Calculated properties

* LaScO3/SrHfO3 on PbSnO3(001): a dielectric-dependent hybrid + spin-orbit coupling (remark: this method failed a lab check: barrier for electrons) conduction band step from LaScO3 to SrHfO3 -0.222 eV
* Hg0.625Zn0.375S/Zn0.125Mg0.875S on GaAs(110): HSE06 + spin-orbit coupling conduction band step from Hg0.625Zn0.375S to Zn0.125Mg0.875S 1.782 eV, valence band step from Zn0.125Mg0.875S to Hg0.625Zn0.375S 1.209 eV, calculated band gap of Hg0.625Zn0.375S 1.234 eV, calculated band gap of Zn0.125Mg0.875S 4.225 eV
* Si–Si0.875Ge0.0625Sn0.0625 heterointerface, strained to Si (001): HSE06 + spin-orbit coupling conduction band step from Si to Si0.875Ge0.0625Sn0.0625 -0.002 eV, valence band step from Si0.875Ge0.0625Sn0.0625 to Si -0.299 eV, calculated band gap of Si 1.123 eV, calculated band gap of Si0.875Ge0.0625Sn0.0625 0.822 eV
* Cd0.3125Mg0.6875S/ZnS0.125Se0.875 on Zn0.25Mg0.75S(001): HSE06 + spin-orbit coupling conduction band step from Cd0.3125Mg0.6875S to ZnS0.125Se0.875 0.023 eV, valence band step from ZnS0.125Se0.875 to Cd0.3125Mg0.6875S -1.127 eV, calculated band gap of Cd0.3125Mg0.6875S 3.509 eV, calculated band gap of ZnS0.125Se0.875 2.406 eV
* Ba0.5Sr0.5Hf0.25Ge0.75O3/La0.5Bi0.5ScO3 on La0.5Bi0.5ScO3(001): a dielectric-dependent hybrid + spin-orbit coupling (remark: this method failed a lab check: barrier for electrons) conduction band step from Ba0.5Sr0.5Hf0.25Ge0.75O3 to La0.5Bi0.5ScO3 1.143 eV
* LaIn0.5Al0.5O3–KNbO3 heterointerface, strained to KNbO3 (001): a dielectric-dependent hybrid + spin-orbit coupling (remark: this method failed a lab check: barrier for electrons) conduction band step from LaIn0.5Al0.5O3 to KNbO3 -3.004 eV
* Ge0.625Si0.375–Ge heterointerface, strained to Si0.5Ge0.5 (001): HSE06 + spin-orbit coupling conduction band step from Ge0.625Si0.375 to Ge 0.136 eV, valence band step from Ge to Ge0.625Si0.375 -0.391 eV, calculated band gap of Ge0.625Si0.375 0.936 eV, calculated band gap of Ge 0.681 eV
* In0.625Al0.375As0.0625P0.9375–Zn0.875Mg0.125S0.0625Se0.9375 heterointerface, strained to In0.1875Al0.8125As (110): HSE06 + spin-orbit coupling (remark: this method failed a lab check: barrier for electrons) conduction band step from In0.625Al0.375As0.0625P0.9375 to Zn0.875Mg0.125S0.0625Se0.9375 -0.308 eV
* GaAs/In0.375Ga0.625As0.3125P0.6875 on GaAs(001): HSE06 + spin-orbit coupling conduction band step from GaAs to In0.375Ga0.625As0.3125P0.6875 0.048 eV, valence band step from In0.375Ga0.625As0.3125P0.6875 to GaAs 0.258 eV, calculated band gap of GaAs 1.304 eV, calculated band gap of In0.375Ga0.625As0.3125P0.6875 1.611 eV
* Al0.8125Ga0.1875As0.875P0.125–GaAs heterointerface, strained to GaAs (001): HSE06 + spin-orbit coupling conduction band step from Al0.8125Ga0.1875As0.875P0.125 to GaAs -0.142 eV, valence band step from GaAs to Al0.8125Ga0.1875As0.875P0.125 -0.522 eV, calculated band gap of Al0.8125Ga0.1875As0.875P0.125 1.968 eV, calculated band gap of GaAs 1.304 eV
* Al0.75Ga0.25As0.6875Sb0.3125–Ga0.5625In0.4375As heterointerface, strained to GaAs (001): HSE06 + spin-orbit coupling conduction band step from Al0.75Ga0.25As0.6875Sb0.3125 to Ga0.5625In0.4375As -0.541 eV, valence band step from Ga0.5625In0.4375As to Al0.75Ga0.25As0.6875Sb0.3125 -0.014 eV, calculated band gap of Al0.75Ga0.25As0.6875Sb0.3125 1.339 eV, calculated band gap of Ga0.5625In0.4375As 0.784 eV
* CaSn0.5Zr0.5O3–K0.5Ag0.5Ta0.5Sb0.5O3 heterointerface, strained to K0.5Ag0.5Ta0.5Sb0.5O3 (001): a dielectric-dependent hybrid + spin-orbit coupling (remark: this method failed a lab check: barrier for electrons) conduction band step from CaSn0.5Zr0.5O3 to K0.5Ag0.5Ta0.5Sb0.5O3 -1.482 eV